Simulation summary

Calculations on an O atom (bonded to 2 In and 1 Zn; 3.92 Å from the defect) at interstitial H (charge -1; as a hydroxyl; nearest metals Ga at 2.3 Å, Ga at 2.3 Å, Zn at 2.4 Å, Zn at 2.5 Å and In at 3.2 Å) in amorphous InGaZnO4 generated with a cooling rate of 270 K/ps with HSE06 on r2SCAN geometries (remark: such values missed their lab check; a learned potential made the glass; metals trap two of the electrons, and in HSE06 such forms are almost never as stable as charge +1; includes a lasting rearrangement of the glass) yield a quadrupole coupling C_Q of ¹⁷O of -3.41 MHz.